Simulation summary

With DFT (r2SCAN), we obtain for SrY₂InO [No. 123] a daylight transmission at 10 nm thickness of 28 %, an energy width ΔE of the hyperbolic window of 0.06 eV and a mean interband ε″ (800–2500 nm) of 13.
Calculations on Li₄RhSnO₆ [No. 5] with DFT (r2SCAN) yield an effective electron mass in the b direction of 8.1 mₑ and an effective electron mass in the a direction of 29 mₑ.
With r2SCAN+rVV10, we obtain for CsTbMgTe3 [Cmcm] a formation enthalpy of -1.47 eV/atom.
With DFT (r2SCAN), we obtain for Mg2Rh3Sn2 [R-3m] a L* of 78, a CIE 1976 a* coordinate of -1, a CIE 1976 b* coordinate of 13 and a chroma in the CIE L*a*b* colour space of 13.
With r2SCAN+rVV10, we obtain for C₂₀H₁₄CdO₁₀ [No. 2] a mh* at 7° from [11̄1̄] of 5.6 mₑ, a mh* at 29° from [011̄] of 9.2 mₑ and a hole effective mass at 24° from the a* axis of 33 mₑ.
Calculations on ordered BeGe₀.₅Si₀.₅N₂ [No. 82] with DFT (r2SCAN) yield a B/G of 1.31, a longitudinal wave velocity of 10.4 km s⁻¹, a transverse elastic wave velocity vt of 6.41 km s⁻¹, a vm of 7.07 km s⁻¹, a θD of 1022 K and a theoretical minimum κL of 3.0 W/m·K.
Calculations on C₁₆H₁₃BrO₂ [No. 9] with r2SCAN+rVV10 yield a formation enthalpy of -0.08 eV/atom.
Calculations on CrPdAs [No. 189] with DFT (r2SCAN) yield an electric field gradient (EFG) Vzz at chromium nuclei of 0.67 ×10²¹ V/m², a Cr quadrupolar asymmetry parameter ηQ of 0.79, an absolute value of eQV_zz/h at the chromium nucleus of 2.42 MHz and a highest pure quadrupole resonance frequency of chromium of 1.33 MHz.
Calculations on CsYZn2Cl8 [R-3] with r2SCAN+rVV10 yield a computed band-gap energy of 4.28 eV.
Calculations on BaAc₂ZnO₅ [No. 140] with r2SCAN with spin–orbit coupling yield a magnitude of the valence-band spin splitting of 0.00 meV, a linear spin-splitting coefficient for holes of 0.00 eV Å, a conduction-band spin splitting of 0.00 meV and a conduction-band spin-splitting coefficient α of 0.00 eV Å.
With r2SCAN+rVV10, we obtain for Ca₃Y₃MnSe₈ [No. 166] an electric field gradient (EFG) Vzz at manganese nuclei of 0.03 ×10²¹ V/m².
Calculations on Sr₆CdHf(BO₃)₆ [No. 148] with DFT (r2SCAN) yield a non-SOC r2SCAN band gap of 4.88 eV.